First-principles data

| formula | case | theory | remark | optical effective mass along the c axis (undoped host, rigid bands, same electron concentration) [m₀] | Drude effective mass transverse to the c axis of the dopant-free host with the same number of electrons in rigid bands [m₀] |
|---|---|---|---|---|---|
| InGaZnO4 (space group R3m) doped with 3.1×10²¹ cm⁻³ Lu on 25% of the Zn sites | layered Ga/Zn ordering, periodically repeated neutral impurities, r2SCAN lattice of the pure host crystal, spin-orbit coupling not included | LAK on r²SCAN geometries | the same calculation in HSE06 missed its lab check | 0.960 | 0.555 |